Simulation summary

At the DFT-HSE06 level, RuSn2 intermetallic (I4/mcm, tetragonal) shows a theoretical energy gap of 0.00 eV.

According to LAK, Pd2InGa (P4/mmm) has a theoretical energy gap of 0.00 eV.